DFT results

HSE06 predicts that Li2CdSiSe4 [I-42m] has an effective mass of electrons of 0.21 m_0.

mBJ predicts that Cs2LiIrCl6 [P-3m1] (remark: doubtful) has an effective mass of electrons of 2.59 m_0.

HSE06+D3(BJ) gives Sr2AsPS6 [R3, No. 146] an effective mass of electrons of 0.96 m_0.

r2SCAN+D3(BJ) predicts that BiSbSTeSe [Cm, No. 8] has an effective mass of electrons of 0.18 m_0.

TASK predicts that Al2Ga3N4P [Cm, No. 8] has an effective mass of electrons of 0.24 m_0.

MS0 gives GaMn2AgTe4 [I-42m, No. 121] an effective mass of electrons of 0.71 m_0.

WC predicts that aluminium monoxycarbide (Al2CO) [I-42d, No. 122] has an effective mass of electrons of 0.37 m_0.

SG4 predicts that Cs2Rb2OAt2 [I4/mmm] has an effective mass of electrons of 0.29 m_0.

PBEsol gives Al2AsSb [C222] an effective mass of electrons of 0.21 m_0.

r2SCAN+rVV10 predicts that ordered Rb0.5K0.5AgSe [P4mm, No. 99] has an effective mass of electrons of 0.18 m_0.

LDA predicts that SnGe5N8 [Pm] has an effective mass of electrons of 0.26 m_0.

r2SCAN gives Ca5As5P3 [Cm] an effective mass of electrons of 0.46 m_0.

r2SCAN+D3(BJ)-ATM gives Ba8P4SO [C2/m] (remark: doubtful) an effective mass of electrons of 0.55 m_0.

vdW-DF-C09 gives SnHf2S4Se2 [Cm, No. 8] (remark: doubtful) an effective mass of electrons of 0.67 m_0.

LDA predicts that SbB3O6 [C2, No. 5] has an effective mass of electrons of 0.81 m_0.

PBEsol gives Ca4Sn2SeO7 [Pm] an effective mass of electrons of 0.26 m_0.

r2SCAN predicts that CdZn6O7 [R3m] has an effective mass of electrons of 0.16 m_0.

PBEsol predicts that HgNa2Cs2As2 [R-3m, No. 166] has an effective mass of electrons of 0.27 m_0.

r2SCAN predicts that RuLuNaH6 [F-43m, No. 216] has an effective mass of electrons of 0.65 m_0.

LDA gives CdIn2GeO6 [R-3] an effective mass of electrons of 0.18 m_0.

LDA gives AuKICl [R3m, No. 160] an effective mass of electrons of 0.52 m_0.

PBEsol+U predicts that TiLiNO [Pmmn, No. 59] (remark: doubtful) has an effective mass of electrons of 0.87 m_0.

r2SCAN predicts that LaTeF [P63/mmc, No. 194] has an effective mass of electrons of 0.33 m_0.

N12-SX gives CsAsN2 [Fd-3m, No. 227] an effective mass of electrons of 0.22 m_0.

optB88-vdW predicts that barium metaniobate (BaNb2O6) [C2/m, No. 12] has an effective mass of electrons of 1.07 m_0.

AM05 gives Zn2HgCdMg2Te6 [P2, No. 3] an effective mass of electrons of 0.06 m_0.

LDA gives trisodium arsenide (Na3As) [Pm-3m, No. 221] (remark: doubtful: the gap is so narrow that the bands may be inverted) an effective mass of electrons of 0.15 m_0.

r2SCAN gives ordered In0.8Al0.2P [R3m, No. 160] an effective mass of electrons of 0.10 m_0.

PBEsol predicts that MgIn2Te4 [P-42m] has an effective mass of electrons of 0.12 m_0.

PBEsol gives AuGeAs [R3m, No. 160] (remark: doubtful: the gap is so narrow that the bands may be inverted) an effective mass of electrons of 0.16 m_0.

LDA predicts that NaKCsAs [P-3m1, No. 164] has an effective mass of electrons of 0.13 m_0.

r2SCAN+D3(BJ) predicts that VBaPO6 [P312, No. 149] has an effective mass of electrons of 1.56 m_0.